First-principles data

Calculations on rhombohedral CaCS₃ in R3̄c with hybrid DFT (HSE06) (remark: without LO-TO splitting) yield a top zone-centre optical mode of 949 cm⁻¹. With strained cells' levels (r2SCAN, without spin-orbit coupling), we obtain for hexagonal YHPo in P6̄m2 (temperature: 300, bands: hse06, carriers: holes, doping: 19) a hole deformation potential Ξh of 2.1 eV. Calculations on MnFe5Si2 in P4/mmm with DFT (r2SCAN) yield a theoretical density of 7.26 g/cc, a cohesive energy Ec of 4.66 eV per atom and a Fermi-level density of states of 0.57 per eV per atom. With DD-r2SCANH with spin-orbit coupling, we obtain for Hg3S2F2 in I213 a calculated band gap of 3.73 eV.